Computed values

RPBE on r2SCAN geometries predicts that dissolved Y in ScAl (space group Pm-3m) (rich limits set by the pure elements or spontaneous vacancies, ignoring other compounds) (remark: the same calculation in r2SCAN missed its lab check; this route is in doubt) has an activation energy for Sc-vacancy-mediated diffusion at equilibrium under Sc-rich conditions, referenced to the most stable site of 2.37 eV, an equilibrium Ea for Al-vacancy-assisted diffusion from the ground-state site, Sc-rich of 3.09 eV, an equilibrium Ea for Sc-vacancy-assisted diffusion from the ground-state site, Al-rich of 1.50 eV and an activation energy for Al-vacancy-mediated diffusion at equilibrium under Al-rich conditions, referenced to the most stable site of 5.68 eV.